DFT results

Calculations on Hf2TaTi3N6 in R32 with r2SCAN-L (remark: doubtful: it includes the strain energy of another functional's geometry) yield a formation energy of -1.68 eV/atom. With HSE06, we obtain for Au2In2B in Immm a formation energy of 0.35 eV/atom. Calculations on Al6GaP3As4 in No. 160 with PBEsol yield a formation energy of -0.47 eV/atom. With AM05, we obtain for MgYCuP2 in No. 156 (remark: doubtful: it includes the strain energy of another functional's geometry) a formation energy of -0.90 eV/atom. Calculations on AgMg2GaO4 in No. 121 with HSE06 yield a formation energy of -1.96 eV/atom. With LDA, we obtain for IrNi in No. 221 a formation energy of 0.13 eV/atom. With LDA, we obtain for Na7TaO6 in R3 (remark: doubtful: it includes the strain energy of another functional's geometry) a formation energy of -2.00 eV/atom. Calculations on Gd2MnNi2 in No. 71 with PBEsol yield a formation energy of -0.24 eV/atom. Calculations on Li2MgIn in No. 225 with BEEF-vdW yield a formation energy of -0.22 eV/atom. Calculations on LuAl2N3 in No. 44 with PET-OMat-S+D3(BJ) (machine-learned potential) yield a formation energy of -1.52 eV/atom. With MACE-MPA-0 (machine-learned potential), we obtain for Li3Lu2ScTe6 in No. 162 a formation energy of -1.26 eV/atom. Calculations on BaLu2O4 in No. 63 with HSE06 yield a formation energy of -3.35 eV/atom. Calculations on TaNi2Al in No. 225 with PBEsol yield a formation energy of -0.47 eV/atom. Calculations on ordered Ge0.5Si0.5O2 in No. 17 with HSE06 yield a formation energy of -2.35 eV/atom. With AM05, we obtain for ScGa4AlSb6 in P3m1 (remark: doubtful: it includes the strain energy of another functional's geometry) a formation energy of -0.15 eV/atom. With r2SCAN, we obtain for KInSi in P-6m2 a formation energy of -0.11 eV/atom.